Computed values

[r²SCAN] Mg2RhSi2 (space group C2/m): density = 4.14 g/cm³, energy above competing phases = 11 meV/atom, cohesive energy = 4.14 eV/atom, states at Fermi level = 0.26 per eV per atom
[r²SCAN] ordered Ga0.2Al0.8Sb (space group I-4): density = 4.45 g/cm³, energy above competing phases = 2 meV/atom, cohesive energy = 3.25 eV/atom
[r2SCAN+rVV10] Al2V2S5 (space group R3m): density = 3.09 g/cm³, energy above competing phases = 13 meV/atom, cohesive energy = 4.92 eV/atom
[r²SCAN] CaFe2O4-type CaGa2O4, ISPIN = 1: density = 5.61 g/cm³, cohesive energy = 5.16 eV/atom
[r2SCAN+rVV10] ordered Mg0.125Cd0.875Te2 (space group P-1): density = 6.45 g/cm³, energy above competing phases = 37 meV/atom, cohesive energy = 2.47 eV/atom
[r2SCAN+rVV10] Bi2O3F (space group Pn-3m): density = 9.41 g/cm³, energy above competing phases = 221 meV/atom, cohesive energy = 3.79 eV/atom, states at Fermi level = 0.42 per eV per atom
[r²SCAN] CaPrMgFeO6 (space group P21): density = 5.34 g/cm³, energy above competing phases = -47 meV/atom
[r²SCAN] Cs2HgZn2GeTe6 (space group C2/c): density = 5.25 g/cm³, energy above competing phases = 3 meV/atom, cohesive energy = 2.49 eV/atom